First-principles data

gaseous GaMe(OMe)⁺, singlet, cation of: methoxo(methyl)gallium by ωB97X-D3(BJ) -> zero-point energy 2.141 eV